compound  symmetry  theory  remark  magnetization M [μ_B/atom]
Li7VAs4  C2/c  DFT-r2SCAN  -  0.00
Mn3Ge5Br16  Cm  DFT-r2SCAN  the magnetic order is undecided  0.21
Au2TeS  Cm  DFT-r2SCAN  -  0.00
tetragonal SrTiO3  I4/mcm  DFT-r2SCAN  -  0.00
Mn6FeSnN2  Fm-3m  DFT-r2SCAN  -  2.23
Li2BaBi2  I4/mmm  r2SCAN+rVV10  -  0.00
Li4MgSi  P-3m1  DFT-r2SCAN  -  0.00
ZrVW  Imma  DFT-r2SCAN  the magnetic order is undecided  0.00